compound  system  method  remark  result
silicon (001) (clean, 2x1 reconstruction)  band of the rock of SiH2 bonded to Si (mixed with the wag of SiH2 bonded to Si; one mode per cell) at the reacting site after the step Si2H6(g) → Si2H5* + H* (at the two atoms of one dimer (bare Si and bare Ge)), cell area 2.4 nm²  rev-vdW-DF2  not checked against measurements; the product may have lower forms  infrared intensity (per cell, field normal to the surface) 12 km/mol
SiO2(101) (α-cristobalite, 4.9 single silanols/nm²)  band of the N-N stretch of NH2 bonded to Hf and N (mixed with the wag of NH2 bonded to Hf and N; one mode per cell) at the reacting site after the step O-HfCl3* + N2H4 → O-HfCl2(NHNH2)* + HCl (earlier: HfCl4 binds at O-H and loses Cl as HCl), cell area 1.6 nm²  DFT (PBEsol)  not checked against measurements; the product may have lower forms  infrared intensity (per cell, field normal to the surface) 0.2 km/mol
β-Si3N4(0001) with 6.0 NH2 and 6.0 NH per nm²  band of the rock of CH2 bonded to C and N (mixed with the rock of CH3 bonded to C; rock of NH2 bonded to Si; the lower in wavenumber of 2 such; one mode per cell) at the reacting site after the step N-H* + Hf(NEtMe)4 → N-Hf(NEtMe)3* + HNEtMe, 1.5 nm² cell  rev-vdW-DF2  not checked against measurements; the product may have lower forms  infrared intensity (per cell, field normal to the surface) 0.9 km/mol
OH/H-terminated Ge(100)-(2×1) (one of each per dimer, all OH on the same side of the dimer row)  band of the antisymmetric C-H stretch of CH3 bonded to C (6 modes per cell) at the reacting site after the step O-H* + Hf(NEtMe)4 → O-Hf(NEtMe)3* + HNEtMe, cell area 1.3 nm²  DFT (PBEsol)  not checked against measurements; the product may have lower forms; rough, from few k-points  infrared intensity (per cell, summed over both in-plane directions) 98 km/mol